First-principles data

crystal; symmetry; theory; remark; ΔH_mix relative to GeSiN2O (Cc) and GeCN2O (Cc) [meV/atom]
Ge2SiCN4O2; P1; GGA-PBE; doubtful: it includes the strain energy of another functional's geometry; 19.51